[DFT (r2SCAN)] BaNb₀.₂₅Sn₀.₇₅O₃ [Pm-3m], configurationally random alloy: mean Nb–O NN distance = 2.05 Å, mean Sn–O NN distance = 2.08 Å
[r2SCAN+rVV10] W₀.₂₃₈Mo₀.₇₆₂S₂ [P6₃/mmc], configurationally random alloy: mean W–S NN distance = 2.40 Å, mean Mo–S NN distance = 2.40 Å
[DFT (r2SCAN)] NbV₀.₂₅P₀.₇₅O₅ [Pnma], configurationally random alloy: mean V–O NN distance = 1.70 Å, mean P–O NN distance = 1.53 Å
[DFT (r2SCAN)] Cd0.733Mg0.267CN2 [R-3m], random alloy: mean Cd–N NN distance = 2.37 Å, mean Mg–N NN distance = 2.22 Å
[DFT (r2SCAN)] (Gd₀.₈₇₅Y₀.₁₂₅)₂WO₆ [P2₁2₁2₁], configurationally random alloy: mean Gd–O NN distance = 2.37 Å, mean Y–O NN distance = 2.34 Å
[DFT (r2SCAN)] CaZr0.5Rh0.5O3 [Pnma], random alloy: mean Zr–O NN distance = 2.08 Å, mean Rh–O NN distance = 2.01 Å
[r2SCAN+rVV10] ScSb0.733As0.267 [Fm-3m], random alloy: mean Sc–Sb NN distance = 2.91 Å, mean Sc–As NN distance = 2.80 Å
[DFT (r2SCAN)] (Ta₀.₇₃₈V₀.₂₆₂)₂C [P-3m1], configurationally random alloy: mean Ta–C NN distance = 2.17 Å, mean V–C NN distance = 2.08 Å